First-principles data

With r²SCAN on r²SCAN+rVV10 geometries, we obtain for a surface Ru atom (bonded to 9 Ru, and to O of the adsorbate; 1.2 Å below the adsorbate-free surface's top heavy atom) beside the adsorbed product of the step MeOH → OMe* + H* (MeOH dissociates at a bond to H) on 0.25 ML O(hcp)/Ru(0001)-(2×2) (coverage 0.99 per nm²) (remark: the product may have lower forms) a ground-state QTAIM charge of Ru of 0.16 e and a Q$_{Bader}$ of Ru (final state, incl. core-hole charge) of -0.14 e.
Calculations on CH$_{2}$ on Me-amd-precovered Rh(111) (2.5 Me-amd/nm²) (1.57 nm² cell, Me-amd: N,N'-dimethylacetamidinate) with rev-vdW-DF2 yield a Bader charge on the adsorbate (net) of -0.31 e, a ΔΦ (after minus before adsorption) of -0.03 eV and a highest harmonic vibrational frequency of the adsorbate of 2935 cm^-1.
Calculations on the reaction In(OH)* + 2 F* → In vacancy + InF2(OH)(g) at a top In atom (originally bonded to 6 F) on (01-12) facet of InF$_{3}$ (1.17 nm² cell) with ωB97M-V//r²SCAN+rVV10 (remark: not checked against measurements) yield a desorption energy of the volatile etch product of 5.06 eV.
With r2SCAN, we obtain for interstitial Sn in amorphous Ta$_{3}$N$_{5}$ (charge +4, mean over cells' lowest sites) (remark: a learned potential made the glass) a Bader charge of Sn of 2.19 e and a total magnetization of 0.0 μ_B.
Calculations on O_i point defect near the interface of a-Hf$_{0.5}$Zr$_{0.5}$O$_{2}$ on a-SiO$_{2}$ (1.2 Å into the amorphous Hf0.5Zr0.5O2 from interface 1, bonded to 3 Zr at charge +1, bonded to 3 Zr at charge -2) with TASK (remark: one site in one model; includes a wider rearrangement of the stack; the defect moves or rebonds away from this site; not converged with the cell's size; the same calculation in HSE06 missed its lab check) yield a defect effective U parameter centered on charge state 0 of 1.79 eV and a defect effective U parameter centered on charge state -1 of -0.44 eV.
With r2SCAN, we obtain for an O atom (bonded to 1 Ga and 3 Zn; 2.54 Å from the defect) at an O vacancy holding one H (charge +1; as H on metal; the missing O was bonded to 2 In and 2 Zn; nearest metals Zn at 1.9 Å, In at 2.0 Å, Zn at 2.3 Å, In at 2.4 Å and Ga at 3.4 Å) in amorphous InGaZnO$_{4}$ quenched at 3 K/ps (remark: not checked against measurements; a learned potential made the glass; without the cell's charged background, about 0.2 eV higher per unit of positive charge; with the core hole its sign may differ) an initial-state O 1s binding energy relative to the average for oxygen in the defect-free film of -0.17 eV and an initial-state O 1s core-level shift (CLS) from the same atom's binding energy in the pristine structure of 0.45 eV.
With r²SCAN+rVV10, we obtain for a $\mathrm{Ti_{i}}$ center in rhombohedral Bi$_{2}$Se$_{3}$ (remark: the spin is unsure; a lower state may be missing) a N$_{unpaired}$ (q = +4) of 0.0, a N$_{unpaired}$ (q = +3) of 1, a N$_{unpaired}$ (q = +2) of 2, a local magnetic moment on the Ti atom in charge state +3, within its PAW sphere of 0.85 μ_B and a local magnetic moment on the Ti atom in charge state +2, within its PAW sphere of 1.33 μ_B.
With PBEsol with a finer k-mesh on r²SCAN+rVV10 geometries, we obtain for (001)-oriented polar orthorhombic Hf$_{0.5}$Zr$_{0.5}$O$_{2}$ (space group Pca2_1) between short-circuited boron-terminated TiB$_{2}$(0001) electrodes (8 cation planes thick, ordered alloy, AlB2-type TiB2 strained to fit the film, abrupt single-domain model, polarization counted from cubic fluorite) (remark: the same calculation in r2SCAN+rVV10 missed its lab check; includes any change in the interface's bonding) a Δφ$_{Bn}$ on switching P from pointing toward the electrode to pointing away from it of -0.98 eV.
Calculations on the band of the O-H stretch of OH bonded to Al (2 modes per cell) at the reacting site before the step Al-O-H* + Hf(NMe2)4 → Al-O-Hf(NMe2)3* + HNMe2 (earlier: AlMe3 monomer binds at O-H and loses Me as CH4, then H2O replaces the grafted group's Me with OH, releasing CH4 (twice)) on Q³ α-cristobalite SiO$_{2}$(101) surface (4.9 SiOH nm⁻²) (1.6 nm² cell) with r²SCAN+rVV10 (remark: such values missed their lab check in r2SCAN+rVV10) yield a harmonic freq. (intensity-weighted avg.) of 3887 cm^-1, an anharmonicity-corrected wavenumber (Morse model) of 3703 cm^-1 and a harmonic wavenumber after deuteration (H → D) of 2831 cm^-1.
With r²SCAN molecular dynamics, we obtain for the recoil ejection of SiF from the surface of Cl-terminated Si(100)-(2×1) (initially one Cl per dimer atom) with 0.8 Cl atoms per nm² replaced by F (kick along the outward normal to the group SiF as a whole, which has 3 Si-Si bonds to the surface and whose Si lies 1.95 Å below the highest atom, 1.18 nm² cell at 0 K, one trajectory after a recoil of 8.288 eV) a peak restoring force on the SiF group of 4.81 eV/Å, an increase in SiF height at maximum force F$_{max}$ of 1.18 Å, an emission angle θ with respect to the surface normal as the SiF comes clear of 16 degrees, a lateral center-of-mass kinetic energy of SiF upon detachment from the surface of 0.06 eV, a KE_rot + KE_vib of SiF as it clears the surface of 0.16 eV and a slab kinetic energy as SiF clears the surface of 0.62 eV.
Calculations on an Al atom (in C2H6Al; bonded to 2 C, and to 2 O of the surface) of the adsorbed product of the step AlMe3 → AlMe2* + Me* on bare (10-10) facet of hexagonal wurtzite ZnO (coverage 0.75 per nm²) with r²SCAN on r²SCAN+rVV10 geometries (remark: the product may have lower forms) yield a ground-state QTAIM charge of Al of 2.37 e, a Q$_{Bader}$ of Al (final state, incl. core-hole charge) of 2.56 e and a number of electrons gained by the adsorbate on core-hole formation from Bader analysis, which overestimates the charge transfer of 0.31.
Calculations on the reaction ZrH* + F* + H2(g) → ZrH2* + HF(g) at a top Zr atom (originally bonded to 6 F; already out on the surface, 6.4 Å from its lattice site) on fluorinated m-ZrO$_{2}$(-111), F areal density 18.0 × 10¹⁴ cm⁻² (in a rebuilt form of the surface, 1.33 nm² cell) with HSE06-D3(BJ)//r²SCAN+rVV10 (remark: not checked against measurements; includes a rearrangement of the surface; the surface has many rebuilt forms, and lower ones may exist; the surface is metastable, as it has a lower form) yield a reaction energy of the ligand's uptake of 1.60 eV.